At the DFT (PBEsol) level, monoclinic ordered In0.25Al0.75P (space group Pm) shows a volume of 22 Å³/atom.
At the DFT (r2SCAN) level, L10 PdAu (space group P4/mmm) shows a volume of 16 Å³/atom.
At the DFT (PBEsol) level, monoclinic IrTi3Si4 (space group Pm) (+1.6% biaxial strain in the (001) plane, other dimensions held) shows a theoretical band-gap energy of 0.0 eV.
According to DFT (PBE), hexagonal NbNi3Li2O8 (space group P63mc) (-4.5% biaxial strain in the (0001) plane) has a maximum atom-resolved spin moment of 0.704 μB, an energy difference ΔE with respect to the unstrained lattice of 35.42 meV per atom and an average in-plane stress (tensile positive) of -13.10 GPa.